crystal & space group & method & mean interband ε″ (800–2500 nm) \\
\hline
Y3PdAl3Sn2 & P-62m, No. 189 & DFT (r2SCAN) & 20 \\
Zr3RhIrAuZn3 & P-6 & DFT (r2SCAN) & 43 \\
YbGa6 & P4/nbm, No. 125 & DFT (r2SCAN) & 36 \\
Hf8In2C3N3 & P-3m1, No. 164 & DFT (r2SCAN) & 34 \\